First-principles data

tetragonal BeZnSe2 (beryllium zinc selenide) in P-4m2, tetragonal; r2SCAN50; calculated Eg: 6.0 eV
cubic intermetallic Pd2AgZn in Fm-3m, cubic, under an applied pressure of 8 GPa; BEEF-vdW; calculated Eg: 0.0 eV
tetragonal SrIrAl4Si2 (strontium iridium aluminum silicide) in P4/mmm, tetragonal; HISS+SOC; calculated Eg: 0.0 eV
Zr3TaC2N2 in R-3m, +3% biaxial strain in the (0001) plane, other dimensions held; HSE06; calculated Eg: 0.0 eV